NaMgAlO<sub>3</sub> (#15) / DFT (r2SCAN) / mean distance d<sub>avg</sub> of the 3 nearest atoms from the Al site 1.701 Å